amorphous InGaZnO4 of low density (4.75 g/cm³), Ga atom (neighbours O at 1.79, 1.82, 1.83 and 1.85 Å; nearest metal Ga at 2.91 Å; 4.41 Å from the defect) at an O vacancy holding one H (charge 0; as H on metal; the missing O was bonded to 2 In and 1 Ga; nearest metals Ga at 1.8 Å, In at 2.3 Å, Zn at 2.9 Å, In at 3.0 Å and Ga at 3.1 Å)
functional: HSE06 on r2SCAN geometries
remark: a learned potential made the glass; this form is never the stable one in HSE06
l = 0 component of the spin population in the atom's PAW augmentation sphere: 0.004 electrons
p-projected spin density integrated over the atomic PAW sphere: 0.005 electrons
d spin density integrated over the atom's PAW sphere: 0.001 electrons